Calculated properties

formula; system; theory; remark; F binding energy, positive when bound, referenced to 2 separate F_i 6.1 Å into a-InGaZn4O7, EF at the VBM of a-InGaZn4O7 [eV]; binding energy relative to 2 separated F interstitials 6.1 Å deep in amorphous InGaZn4O7 (positive for binding), with the Fermi level at the a-InGaZn4O7 midgap [eV]
defect complex V_O + 2 F near the heterointerface of an amorphous HfO2 film on amorphous InGaZn4O7; depth in a-InGaZn4O7 = 0.9 Å, relative to interface 2; hybrid DFT (HSE06); "one site in one model; a nearby site is lower; a lower state of another sort isn't counted; a lower structure may be missing; not checked against measurements"; 4.18; 4.18